mBEEF run on TiSiNbGe3 (C2) finished: density of states within about 0.2 eV of the Fermi energy = 0.319 states/eV per atom
HSEsol run on Cu11Al (P-62m, hexagonal), (10-10) facet, 11.4 Å film (remark: doubtful) finished: density of states within about 0.2 eV of the Fermi energy = 0.262 states/eV per atom
DFT (r2SCAN) run on Co2Pt3Ni4 (C2/m, monoclinic) finished: density of states within about 0.2 eV of the Fermi energy = 0.829 states/eV per atom, spin polarisation of the electronic states near the Fermi level = -69.04 %, largest local spin magnetic moment μ_spin = 2.121 μB
mBEEF run on ZrIr4Sn6, (001) film, about 10 Å thick (on the ordered crystal's own axes), with Pb for the outermost Sn finished: density of states within about 0.2 eV of the Fermi energy = 0.484 states/eV per atom
optB86b-vdW run on ZrNbN (P4/nmm, tetragonal), (101) facet, 9.1 Å film finished: density of states within about 0.2 eV of the Fermi energy = 0.877 states/eV per atom
hybrid DFT (HSE06) run on AlB2 (P6/mmm) finished: density of states within about 0.2 eV of the Fermi energy = 0.105 states/eV per atom
HSE12s run on Ti4In2C (I41/amd), (001) surface, 12.7 Å film finished: density of states within about 0.2 eV of the Fermi energy = 0.717 states/eV per atom
DFT (PBEsol) run on TaNiSi (R-3m), (10-11) surface, 9.9 Å film finished: density of states within about 0.2 eV of the Fermi energy = 0.733 states/eV per atom
r2SCAN-L run on BaSrPt (P3m1, trigonal) finished: density of states within about 0.2 eV of the Fermi energy = 0.430 states/eV per atom
AM05 run on HfTiGe4 (Amm2), (010) surface, 5.6 Å film finished: density of states within about 0.2 eV of the Fermi energy = 0.696 states/eV per atom
DFT (r2SCAN) run on Mg3PtPd (Cmcm, orthorhombic), (010) facet, 15.9 Å film finished: density of states within about 0.2 eV of the Fermi energy = 0.344 states/eV per atom
PBEsol+SOC run on Fe4PdNi5 (Pmmm, orthorhombic), (110) facet, 4.1 Å film finished: density of states within about 0.2 eV of the Fermi energy = 1.123 states/eV per atom, largest local spin magnetic moment μ_spin = 2.919 μB, max. abs. orbital moment on a single atom = 0.067 μB
rVV10 run on nickel diselenide (NiSe2) (P-3m1, trigonal), 2D slab, 2 layers finished: density of states within about 0.2 eV of the Fermi energy = 0.503 states/eV per atom
hybrid DFT (HSE06) run on CuPtSb (Cmce, orthorhombic), (001) facet, 12.9 Å film finished: density of states within about 0.2 eV of the Fermi energy = 0.411 states/eV per atom
HSE12s run on ZrV2 (P63/mmc, hexagonal), (10-10) facet, 13.4 Å film finished: density of states within about 0.2 eV of the Fermi energy = 1.170 states/eV per atom
hybrid DFT (HSE06) run on CoPt2Pd (P4/mmm, tetragonal), (110) facet, 3.8 Å film (remark: doubtful: the run may have ended in a false, metastable or unconverged electronic or spin state) finished: density of states within about 0.2 eV of the Fermi energy = 0.465 states/eV per atom, spin polarisation of the electronic states near the Fermi level = -31.22 %, largest local spin magnetic moment μ_spin = 2.566 μB
vdW-DF2 run on MnCo4Ni4, (100)-oriented film, about 11 Å thick (on the ordered crystal's own axes), with Pt for the outermost Ni finished: density of states within about 0.2 eV of the Fermi energy = 1.398 states/eV per atom, spin polarisation of the electronic states near the Fermi level = -33.55 %, largest local spin magnetic moment μ_spin = 2.900 μB
DFT (r2SCAN) run on Y5SiSe4 (I4/m), (100) surface, 13.6 Å film (remark: doubtful) finished: density of states within about 0.2 eV of the Fermi energy = 0.476 states/eV per atom
r2SCAN-L run on PdAg (P-6m2, hexagonal), (11-20) facet, 5.6 Å film finished: density of states within about 0.2 eV of the Fermi energy = 0.700 states/eV per atom
DFT (LDA) run on MgRh2Zn2 (P4/mbm, tetragonal), (100) facet, 6.9 Å film finished: density of states within about 0.2 eV of the Fermi energy = 0.540 states/eV per atom
DFT (PBEsol) run on In6GaBi2 (C2/m), (001) surface, 7.9 Å film finished: density of states within about 0.2 eV of the Fermi energy = 0.460 states/eV per atom
DFT (r2SCAN) run on NbCoGe (P63mc, hexagonal), (11-20) facet, 8.0 Å film finished: density of states within about 0.2 eV of the Fermi energy = 0.753 states/eV per atom
vdW-DF run on BaNi2Ge (R-3m, rhombohedral) finished: density of states within about 0.2 eV of the Fermi energy = 0.786 states/eV per atom, ⟨vF⟩ = 3.851 10⁵ m/s
HSEsol+SOC run on Ta5Ru (P4/mmm, tetragonal), (110) facet, 4.5 Å film finished: density of states within about 0.2 eV of the Fermi energy = 0.851 states/eV per atom
hybrid DFT (HSE06) run on Pt3Al2 (P63/mmc, hexagonal), (10-10) facet, 9.3 Å film finished: density of states within about 0.2 eV of the Fermi energy = 0.230 states/eV per atom
DFT (r2SCAN) run on VMo2 (C2/m, monoclinic), (001) facet, 13.1 Å film finished: density of states within about 0.2 eV of the Fermi energy = 0.670 states/eV per atom
rVV10 run on 1T-palladium diselenide, 2D slab, 3 layers finished: density of states within about 0.2 eV of the Fermi energy = 0.461 states/eV per atom
hybrid DFT (HSE06) run on Ti4CSb2 (I4/mmm, tetragonal) finished: density of states within about 0.2 eV of the Fermi energy = 0.641 states/eV per atom
hybrid DFT (HSE06) run on PdNiIn2 (Fm-3m), (110) surface, 4.5 Å film finished: density of states within about 0.2 eV of the Fermi energy = 0.574 states/eV per atom
r2SCAN+SOC run on LuZnSn2 (P4/nmm, tetragonal), (100) facet, 4.3 Å film (remark: doubtful) finished: density of states within about 0.2 eV of the Fermi energy = 0.457 states/eV per atom
HISS run on Pt2NiSi4 (R-3m), (11-20) surface, 3.8 Å film finished: density of states within about 0.2 eV of the Fermi energy = 0.235 states/eV per atom
SG4 run on La2PtGa (P21/m, monoclinic) finished: density of states within about 0.2 eV of the Fermi energy = 0.950 states/eV per atom